Simulation summary

According to DFT (r2SCAN), intermetallic AgCu2Al in No. 187 has an elastic Debye temperature of 354.5 K.
At the PET-OMAD-S (machine-learned potential) level, ordered PbGe1.5Si1.5 in No. 6 shows an elastic Debye temperature of 240.2 K.
At the hybrid DFT (HSE06) level, RhPtZnCd in Pmmm shows an elastic Debye temperature of 291.4 K.
At the DFT (PBEsol) level, In2Al2GaSb4As in Imm2 shows an elastic Debye temperature of 243.3 K.
At the DFT (PBEsol) level, TiTaCSi in Pmm2 shows an elastic Debye temperature of 426.1 K.
According to DFT (PBEsol), cesium lanthanum selenide (CsLaSe2) in No. 164 has an elastic Debye temperature of 182.4 K.
According to hybrid DFT (HSE06), BaCoSiO6 in No. 149 (remark: not the ground state) has an elastic Debye temperature of 426.6 K.
At the DFT (PBEsol) level, scandium gallium nitride (Sc2GaN3) in No. 164 shows an elastic Debye temperature of 709.9 K.
At the DFT (PBEsol) level, Mg2ZnCdS4 in I-4 shows an elastic Debye temperature of 298.2 K.
At the DFT (PBEsol) level, cobalt selenide (CoSe) in No. 194 shows an elastic Debye temperature of 338.4 K.
According to DFT (PBEsol), strontium calcium antimonide (SrCa2Sb2) in No. 164 has an elastic Debye temperature of 212.7 K.
At the GFN1-xTB (tight binding) level, Pb4Se2STe in Cmmm shows an elastic Debye temperature of 261.0 K.